BiCaO₃ (space group #146) was studied in r²SCAN, where its theoretical minimum direct energy gap equals 2.431 eV.
Ba2Sr2Ca4Si3Ge (space group I4mm) was studied in HSE06, where its theoretical minimum direct energy gap equals 0.754 eV and its harmonic average of the effective mass of holes over crystal directions equals 0.419 mₑ.
Within HSE06, ScLu2AlO6 (space group C2/m) is found to have a theoretical minimum direct energy gap of 5.527 eV.
Within evGW0@r2SCAN, Zn₃MgS₂Te₂ (space group #5) (uniaxial strain ε = +1.6% along [100]) is found to have a theoretical minimum direct energy gap of 3.072 eV.
Within HISS, Zn₂Hg₃S₄Te (space group #160) is found to have a theoretical minimum direct energy gap of 0.851 eV and a harmonic average of the effective mass of holes over crystal directions of 0.291 mₑ.
MgCN2 (space group R-3m) (+2% biaxial strain in the (0001) plane) was studied in GW (G₀W₀@PBEsol), where its theoretical minimum direct energy gap equals 6.393 eV.
Within HSE06, Ba₂Te₂SeS (space group #1) (under biaxial strain of +2.4% in the (001) plane, other dimensions fixed) is found to have a theoretical minimum direct energy gap of 1.649 eV, a total energy per atom referenced to zero strain of 8.514 meV per atom and an average in-plane normal stress (+ tensile, − compressive) of 1.437 GPa.
Within HSE06, wurtzite ZnO ((10-10)-plane biaxial strain: -3%) is found to have a theoretical minimum direct energy gap of 2.517 eV and an average in-plane normal stress (+ tensile, − compressive) of -5.821 GPa. When unstrained ZnO (P63mc) is measured, the band gap is 3.34 eV.
Within HSE06, SnGeSi₄ (space group #44) (P = 0.5 GPa) is found to have a theoretical minimum direct energy gap of 0.884 eV.
Ge (space group #55) was studied in HSE06, where its theoretical minimum direct energy gap equals 0.947 eV.
Within HSE06, Ca₃SrO₄ (space group #221) ((001)-plane biaxial strain: +3%) is found to have a theoretical minimum direct energy gap of 4.802 eV.
Within WC, Ti₂HfZn₃N₆ (space group #12) is found to have a theoretical minimum direct energy gap of 1.086 eV.